With r²SCAN, we obtain for La2BN3 in No. 4 a volume per atom of 15 Å^3/atom.